Calculated properties

With SevenNet-l3i5 (machine-learned potential), we obtain for Lu3RhNi2 (P4/mmm) a bulk modulus of 101 GPa.

With DFT-HSE06, we obtain for B1 lead selenide (applied [110]–[001] shear of +4.5%) a computed band gap of 0.47 eV. Measurements on unstrained PbSe (halite, Fm-3m) find a band gap of 0.27 eV.

Calculations on tetragonal CGe2Si5 (I-42m, tetragonal) with AM05 (remark: without LO-TO splitting) yield a highest zone-center phonon frequency of 666 cm-1.

With PET-MAD-S 1.6 (machine-learned potential), we obtain for Mg2Cd4S3Se3 (P3m1) a lowest optical phonon at the zone centre (negative if imaginary) of 25.20 cm⁻¹.

Calculations on monoclinic Ge2BiSbS5 (Cm, monoclinic) with DFT-r2SCAN yield a lowest optical phonon at the zone centre (negative if imaginary) of -104.5 cm⁻¹.

Calculations on orthorhombic GaBAsSb (Pmm2, orthorhombic) with r²SCAN+SOC yield a density of states within about 0.2 eV of the Fermi level of 0.028 states/eV per atom.

With rSCAN, we obtain for A15 Nb3Sb (P = 8 GPa) a computed band gap of 0.00 eV. Measurements on Nb3Sb (A15, Pm-3n) at ambient pressure find a band gap of 0 eV (a metal, no gap).

With DFT-r2SCAN, we obtain for CaYB4 (P6/mmm) (on the lattice of CaScB4) a mean distance to the nearest neighbour of 2.106 Å and a mean distance from the Y site to its 12 nearest neighbours of 2.608 Å.